Relaxed structures from a DFT study of these cases:
- the Zr-Cl pair (Zr on Cu's site and Cl on Cu's site) in Cu (Fm-3m); 108-site supercell
- Zr on Cu's site in Cu (Fm-3m); 108-site supercell
- Cl on Cu's site in Cu (Fm-3m); 108-site supercell

They can include metastable forms, forms that only their symmetry keeps from distorting, and reference structures, such as a clean host or a free molecule. Many lattices were held, and may come from another functional. Learned potentials proposed many of the starting structures, and made any amorphous part.

A supercell with Zr in place of Cu and Cl in place of Cu (1 Cl, 106 Cu and 1 Zr atoms), relaxed in r2SCAN:
108
Lattice="0 0 10.7158 10.7158 0 0 0 10.7158 0" pbc="T T T"
Cu 3.586 0.003 0
Cu 0.018 0.063 0
Cu 1.805 1.801 0
Cu 5.336 1.808 0
Cu 8.998 1.855 0
Cu 0.033 3.602 0
Cu 3.565 3.579 0
Cu 7.141 3.558 0
Cu 1.813 5.33 0
Cu 5.342 5.338 0
Cu 8.921 5.336 0
Cu 0.1 7.05 0
Cu 3.54 7.112 0
Cu 7.073 7.12 0
Cl 9.032 8.769 0
Cu 1.804 8.941 0
Cu 5.286 8.863 0
Zr 7.255 10.606 0
Cu 1.79 0.015 1.786
Cu 0.031 1.823 1.812
Cu 3.567 1.794 1.792
Cu 7.145 1.835 1.838
Cu 1.8 3.574 1.793
Cu 5.348 3.577 1.792
Cu 8.938 3.589 1.804
Cu 0.013 5.344 1.799
Cu 3.568 5.344 1.793
Cu 7.129 5.352 1.788
Cu 1.799 7.133 1.8
Cu 5.319 7.113 1.813
Cu 3.555 8.923 1.804
Cu 5.31 10.715 1.838
Cu 8.922 7.072 1.878
Cu 0.07 8.94 1.872
Cu 9.016 0.11 1.987
Cu 7.033 8.845 1.991
Cu 0.054 0.015 3.634
Cu 3.548 0.016 3.59
Cu 7.131 0.014 3.588
Cu 1.802 1.804 3.58
Cu 5.342 1.802 3.583
Cu 8.938 1.857 3.64
Cu 0.024 3.583 3.583
Cu 3.57 3.574 3.574
Cu 7.128 3.596 3.591
Cu 1.795 5.348 3.575
Cu 5.339 5.342 3.58
Cu 8.939 5.334 3.596
Cu 0.018 7.128 3.585
Cu 3.56 7.122 3.583
Cu 7.129 7.089 3.635
Cu 1.81 8.923 3.596
Cu 5.288 8.922 3.641
Cu 8.94 8.92 3.62
Cu 1.812 0.015 5.358
Cu 5.342 0.02 5.358
Cu 8.93 0.018 5.358
Cu 0.026 1.811 5.358
Cu 3.569 1.806 5.358
Cu 7.124 1.803 5.358
Cu 1.802 3.579 5.358
Cu 5.338 3.575 5.358
Cu 8.937 3.605 5.358
Cu 3.564 5.342 5.358
Cu 7.129 5.332 5.358
Cu 0.023 5.35 5.358
Cu 1.793 7.122 5.358
Cu 5.332 7.118 5.358
Cu 8.946 7.119 5.358
Cu 0.025 8.915 5.358
Cu 3.539 8.923 5.358
Cu 7.127 8.93 5.358
Cu 0.054 0.015 7.082
Cu 3.548 0.016 7.126
Cu 7.131 0.014 7.128
Cu 1.802 1.804 7.136
Cu 5.342 1.802 7.133
Cu 8.938 1.857 7.075
Cu 0.024 3.583 7.133
Cu 3.57 3.574 7.142
Cu 7.128 3.596 7.125
Cu 1.795 5.348 7.14
Cu 5.339 5.342 7.136
Cu 8.939 5.334 7.119
Cu 0.018 7.128 7.131
Cu 3.56 7.122 7.133
Cu 7.129 7.089 7.081
Cu 1.81 8.923 7.119
Cu 5.288 8.922 7.075
Cu 8.94 8.92 7.096
Cu 9.016 0.11 8.729
Cu 7.033 8.845 8.725
Cu 8.922 7.072 8.838
Cu 0.07 8.94 8.844
Cu 1.79 0.015 8.93
Cu 0.031 1.823 8.904
Cu 3.567 1.794 8.924
Cu 7.145 1.835 8.878
Cu 1.8 3.574 8.923
Cu 5.348 3.577 8.924
Cu 8.938 3.589 8.912
Cu 0.013 5.344 8.917
Cu 3.568 5.344 8.923
Cu 7.129 5.352 8.928
Cu 1.799 7.133 8.916
Cu 5.319 7.113 8.903
Cu 3.555 8.923 8.912
Cu 5.31 10.715 8.877

A supercell with Zr in place of Cu and Cl in place of Cu (1 Cl, 106 Cu and 1 Zr atoms), relaxed in r2SCAN:
108
Lattice="0 0 10.7158 10.7158 0 0 0 10.7158 0" pbc="T T T"
Cl 3.191 0 0
Zr 7.19 0 0
Cu 10.647 0 0
Cu 1.711 1.885 0
Cu 5.346 1.897 0
Cu 9.006 1.886 0
Cu 0.013 3.635 0
Cu 3.555 3.616 0
Cu 7.17 3.59 0
Cu 1.788 5.358 0
Cu 5.371 5.358 0
Cu 8.934 5.358 0
Cu 0.013 7.081 0
Cu 3.555 7.1 0
Cu 7.17 7.126 0
Cu 1.711 8.83 0
Cu 5.346 8.819 0
Cu 9.006 8.83 0
Cu 0.001 1.815 1.815
Cu 1.782 3.597 1.81
Cu 5.354 3.603 1.806
Cu 8.937 3.601 1.812
Cu 0 5.358 1.807
Cu 3.568 5.358 1.802
Cu 7.146 5.358 1.793
Cu 1.782 7.119 1.81
Cu 5.354 7.113 1.806
Cu 8.937 7.115 1.812
Cu 0.001 8.901 1.815
Cu 1.711 0 1.885
Cu 5.346 0 1.897
Cu 9.006 0 1.886
Cu 3.575 1.859 1.859
Cu 7.148 1.864 1.864
Cu 3.575 8.857 1.859
Cu 7.148 8.852 1.864
Cu 0.013 0 3.635
Cu 3.555 0 3.616
Cu 7.17 0 3.59
Cu 1.782 1.81 3.597
Cu 5.354 1.806 3.603
Cu 8.937 1.812 3.601
Cu 3.568 3.601 3.601
Cu 7.144 3.607 3.607
Cu 10.714 3.588 3.588
Cu 1.781 5.358 3.587
Cu 5.358 5.358 3.586
Cu 8.933 5.358 3.589
Cu 3.568 7.115 3.601
Cu 7.144 7.109 3.607
Cu 10.714 7.128 3.588
Cu 1.782 8.906 3.597
Cu 5.354 8.91 3.603
Cu 8.937 8.903 3.601
Cu 1.788 0 5.358
Cu 5.371 0 5.358
Cu 8.934 0 5.358
Cu 0 1.807 5.358
Cu 3.568 1.802 5.358
Cu 7.146 1.793 5.358
Cu 1.781 3.587 5.358
Cu 5.358 3.586 5.358
Cu 8.933 3.589 5.358
Cu 0.001 5.358 5.358
Cu 3.568 5.358 5.358
Cu 7.146 5.358 5.358
Cu 1.781 7.129 5.358
Cu 5.358 7.13 5.358
Cu 8.933 7.127 5.358
Cu 0 8.909 5.358
Cu 3.568 8.914 5.358
Cu 7.146 8.922 5.358
Cu 0.013 0 7.081
Cu 3.555 0 7.1
Cu 7.17 0 7.126
Cu 1.782 1.81 7.119
Cu 5.354 1.806 7.113
Cu 8.937 1.812 7.115
Cu 3.568 3.601 7.115
Cu 7.144 3.607 7.109
Cu 10.714 3.588 7.128
Cu 1.781 5.358 7.129
Cu 5.358 5.358 7.13
Cu 8.933 5.358 7.127
Cu 3.568 7.115 7.115
Cu 7.144 7.109 7.109
Cu 10.714 7.128 7.128
Cu 1.782 8.906 7.119
Cu 5.354 8.91 7.113
Cu 8.937 8.903 7.115
Cu 1.711 0 8.83
Cu 5.346 0 8.819
Cu 9.006 0 8.83
Cu 0.001 1.815 8.901
Cu 3.575 1.859 8.857
Cu 7.148 1.864 8.852
Cu 1.782 3.597 8.906
Cu 5.354 3.603 8.91
Cu 8.937 3.601 8.903
Cu 0 5.358 8.909
Cu 3.568 5.358 8.914
Cu 7.146 5.358 8.922
Cu 1.782 7.119 8.906
Cu 5.354 7.113 8.91
Cu 8.937 7.115 8.903
Cu 0.001 8.901 8.901
Cu 3.575 8.857 8.857
Cu 7.148 8.852 8.852

A supercell with Zr in place of Cu and Cl in place of Cu (1 Cl, 106 Cu and 1 Zr atoms), relaxed in r2SCAN:
108
Lattice="0 0 10.7158 10.7158 0 0 0 10.7158 0" pbc="T T T"
Cu 1.817 1.785 0.025
Cu 5.266 1.861 0.026
Cu 8.997 1.853 0.004
Cu 0.036 3.608 0.012
Cu 3.545 3.614 0.003
Cu 7.135 3.581 0.012
Cu 1.791 5.363 0.004
Cu 5.354 5.37 0.004
Cu 8.929 5.389 0.025
Cu 0.042 7.117 0.003
Cu 3.539 7.111 0.006
Cu 7.136 7.158 0.003
Cu 5.276 8.848 0.002
Cu 9.004 8.838 0.026
Cu 1.798 8.926 0.004
Cu 0.009 10.707 0.012
Cu 3.586 10.708 0.003
Zr 7.132 10.704 0.016
Cu 0.03 1.798 1.794
Cu 3.554 1.802 1.806
Cu 1.796 3.59 1.79
Cu 5.338 3.607 1.798
Cu 8.942 3.602 1.794
Cu 0.018 5.368 1.79
Cu 3.562 5.365 1.796
Cu 7.135 5.371 1.784
Cu 1.793 7.134 1.796
Cu 5.333 7.123 1.801
Cu 8.946 7.126 1.806
Cu 0.035 8.91 1.798
Cu 3.551 8.905 1.801
Cu 1.799 10.707 1.784
Cu 7.132 1.865 1.855
Cu 7.13 8.842 1.859
Cu 5.27 10.702 1.859
Cu 9.009 10.704 1.855
Cu 8.946 1.802 3.547
Cu 7.133 10.705 3.536
Cu 1.806 1.795 3.557
Cu 5.321 1.8 3.569
Cu 0.019 3.591 3.556
Cu 3.563 3.588 3.574
Cu 7.133 3.615 3.589
Cu 1.791 5.362 3.574
Cu 5.342 5.365 3.576
Cu 8.939 5.378 3.557
Cu 0.016 7.135 3.574
Cu 3.562 7.134 3.576
Cu 7.134 7.112 3.602
Cu 1.793 8.914 3.576
Cu 5.335 8.907 3.589
Cu 8.944 8.893 3.569
Cu 0.043 10.705 3.589
Cu 3.54 10.706 3.602
Cu 0.082 1.796 5.282
Cu 7.074 1.777 5.285
Cu 8.94 3.654 5.282
Cu 8.921 10.646 5.285
Cu 3.563 1.792 5.351
Cu 1.795 3.587 5.353
Cu 5.338 3.586 5.351
Cu 0.015 5.367 5.353
Cu 3.564 5.361 5.352
Cu 7.132 5.366 5.355
Cu 1.789 7.136 5.352
Cu 5.342 7.134 5.352
Cu 8.936 7.135 5.351
Cu 0.014 8.91 5.351
Cu 3.562 8.914 5.352
Cu 7.133 8.924 5.354
Cu 1.794 10.704 5.355
Cu 5.352 10.705 5.354
Cl 8.97 1.826 6.947
Cu 1.805 1.793 7.139
Cu 5.327 1.799 7.126
Cu 3.563 3.587 7.138
Cu 7.082 3.658 7.125
Cu 1.802 5.374 7.137
Cu 5.327 5.378 7.136
Cu 8.937 5.377 7.139
Cu 0.015 7.135 7.138
Cu 3.561 7.133 7.135
Cu 7.134 7.113 7.113
Cu 1.806 8.899 7.136
Cu 5.322 8.894 7.123
Cu 8.943 8.899 7.126
Cu 0.086 10.654 7.125
Cu 3.541 10.706 7.113
Cu 0.061 3.633 7.152
Cu 7.087 10.659 7.177
Cu 3.554 1.802 8.923
Cu 7.089 1.874 8.915
Cu 1.797 3.587 8.932
Cu 5.331 3.603 8.926
Cu 0.015 5.369 8.932
Cu 3.562 5.365 8.928
Cu 7.137 5.371 8.938
Cu 1.793 7.134 8.928
Cu 5.337 7.125 8.921
Cu 8.946 7.126 8.923
Cu 7.142 8.846 8.866
Cu 0.031 8.903 8.926
Cu 3.553 8.909 8.921
Cu 1.799 10.709 8.938
Cu 5.274 10.714 8.866
Cu 9.018 10.661 8.915
Cu 0.079 1.797 8.986
Cu 8.941 3.651 8.986
